Simulation summary

aqueous conversion of [Cu(C5H7O2)(H2O)] (distorted T-shaped, singlet, ligand bound by 2 carbonyl O) to [Cu(C5H7O2)(H2O)2] (T-shaped, singlet, ligand bound by 1 C), balanced by liquid water; ligand, in any protonation state: acetylacetonate by r2SCAN-D4/SMD//B3LYP-D4 with no outer waters (remark: not checked against measurements) => standard Gibbs energy change at 25 °C 22.4 kJ/mol